DFT results

Task: estimate the hybrid DFT (HSE06) result for a (010)-oriented slab of Pd₆Cu₅Ge (thickness ≈ 13 Å, indices referred to the ordered cell, Ni substituted for the outermost Cu) (remark: doubtful).
Answer: work function Φ 4.51 eV

Q: What does HSEsol give for the (110) surface of CrPd3Au (C2/c) (8.6 Å film) (remark: not the ground state)?
A: The work function Φ is 4.95 eV.